## SbTeSe (space group C2/m, #12), substitutional carbon impurity at the antimony site, 1 in 12
r2SCAN results
ΔE_sub: 3.74 eV

## Mg2TaPt3 (space group P4/mmm), Cd substituting for Mg, 1 in 8
HSE06 results
ΔE_sub: 0.89 eV

## MgBi2O6 (space group P42/mnm, #136), substitutional zirconium impurity at the bismuth site, 1 in 8
LDA results
remark: doubtful: it includes the strain energy of another functional's geometry
ΔE_sub: -5.96 eV

## Ir3Zn7 (space group P-1, #2), substitutional aluminum impurity at the zinc site (site 4 of 4), 1 in 21
SCAN+rVV10 results
remark: doubtful: it includes the strain energy of another functional's geometry
ΔE_sub: -0.75 eV

## Cu3N (space group Pm-3m, #221), substitutional tin impurity at the copper site, 1 in 24
HSE06 results
remark: doubtful: it includes the strain energy of another functional's geometry
ΔE_sub: 2.20 eV

## C15 TaV2, substitutional cadmium impurity at the tantalum site, 1 in 8
LDA results
ΔE_sub: 1.45 eV

## ordered Mg0.75Cd0.25Se (space group P-43m, #215), substitutional arsenic impurity at the selenium site, 1 in 16
PBEsol results
ΔE_sub: 2.86 eV

## RhSn2 (space group I4/mcm, #140), substitutional lithium impurity at the tin site, 1 in 16
SevenNet-l3i5 (machine-learned potential) results
ΔE_sub: -0.67 eV

## Al4N2PAs (space group P3m1), C substituting for As, 1 in 4
LDA results
remark: doubtful: it includes the strain energy of another functional's geometry
ΔE_sub: -0.56 eV

## Ta2Nb10Sn3As (space group Pmmm, #47), substitutional lead impurity at the tin site (next to 10 Nb and 2 Ta), 1 in 6
r2SCAN results
ΔE_sub: 1.06 eV

## HfZr2Se3Te3, substitutional antimony impurity at the tellurium site (site 3 of 3) in a sheet, 1 in 9
vdW-DF3-opt2 results
remark: doubtful: it includes the strain energy of another functional's geometry
ΔE_sub: 1.30 eV

## ZrPdAs (space group P63/mmc, #194), substitutional titanium impurity at the zirconium site (site 1 of 2), 1 in 16
PET-OMat-S (machine-learned potential) results
ΔE_sub: 1.02 eV

## ZrGaAl2 (space group P4/mmm), Hf substituting for Zr, 1 in 8
WC results
remark: doubtful: it includes the strain energy of another functional's geometry
ΔE_sub: 0.39 eV

## BaAgAuS2 (space group C2/m), Cu substituting for Au, 1 in 6
HSE06 results
remark: doubtful: it includes the strain energy of another functional's geometry
ΔE_sub: -0.31 eV

## AuCuInSn3 (space group P3m1, #156), substitutional gallium impurity at the tin site (site 4 of 6), 1 in 18
optPBE-vdW results
remark: doubtful: it includes the strain energy of another functional's geometry
ΔE_sub: -0.04 eV

## ScSbSe3, Cd substituting for Sb in a sheet, 1 in 4
r2SCAN+rVV10 results
ΔE_sub: -0.08 eV

## chalcopyrite ZnSnP2, substitutional molybdenum impurity at the zinc site, 1 in 8
r2SCAN results
ΔE_sub: 1.89 eV

## CsNaMg2Sb2 (space group P4mm), Sn substituting for Sb (site 2 of 2), 1 in 8
r2SCAN results
ΔE_sub: 1.73 eV

## Ru2Ir9Co (space group P4/mmm, #123), substitutional gallium impurity at the cobalt site, 1 in 4
PBEsol results
ΔE_sub: -0.45 eV

## LiZrPdAl (space group F-43m, #216), substitutional beryllium impurity at the lithium site, 1 in 8
PET-OMAD-S (machine-learned potential) results
ΔE_sub: 0.52 eV

## Pd4Ag3Cu (space group C2/m), Au substituting for Ag (next to 4 Ag and 8 Pd), 1 in 12
SevenNet-0 (machine-learned potential) results
ΔE_sub: -0.06 eV

## PtPdCuSn (space group I-4m2, #119), substitutional gallium impurity at the platinum site, 1 in 8
r2SCAN results
ΔE_sub: 1.39 eV

## NiTeO (space group P4/nmm, #129), substitutional aluminum impurity at the nickel site, 1 in 8
r2SCAN results
remark: doubtful: it relaxed to a cell whose proportions differ from the given one's by over 8%
ΔE_sub: -7.13 eV

## ordered In1.5Ga0.5O3 (space group R-3, #148), substitutional germanium impurity at the gallium site (site 2 of 2), 1 in 4
r2SCAN results
remark: doubtful
ΔE_sub: 1.46 eV

## Ba2Mg17 (space group R-3m, #166), substitutional calcium impurity at the barium site, 1 in 4
r2SCAN-L results
remark: doubtful: it includes the strain energy of another functional's geometry
ΔE_sub: 0.54 eV

## Al3P2As (space group P21, #4), substitutional tin impurity at the phosphorus site (site 2 of 2), 1 in 16
WC results
remark: doubtful: it includes the strain energy of another functional's geometry
ΔE_sub: 2.72 eV

## double perovskite Ba2CoMoO6, substitutional niobium impurity at the molybdenum site, 1 in 4
PBEsol results
ΔE_sub: -1.88 eV

## ordered PtS1.5Se0.5, substitutional phosphorus impurity at the sulfur site (site 3 of 3) in a sheet, 1 in 18
r2SCAN results
ΔE_sub: 1.18 eV

## KAuCdSe2 (space group P-1, #2), substitutional strontium impurity at the potassium site, 1 in 6
HSE06 results
remark: doubtful: it includes the strain energy of another functional's geometry
ΔE_sub: 0.19 eV

## K2CdO2 (space group Pbcn, #60), substitutional calcium impurity at the potassium site, 1 in 16
r2SCAN+SOC results
ΔE_sub: -1.44 eV

## Bi3TeS2 (space group P-3m1, #164), substitutional phosphorus impurity at the sulfur site (6-fold site), 1 in 12
LDA results
remark: doubtful: it includes the strain energy of another functional's geometry
ΔE_sub: 1.12 eV

## CdZn2Se3 (space group P3m1, #156), substitutional gallium impurity at the zinc site (site 1 of 2), 1 in 8
r2SCAN+rVV10 results
remark: doubtful: it includes the strain energy of another functional's geometry
ΔE_sub: 1.39 eV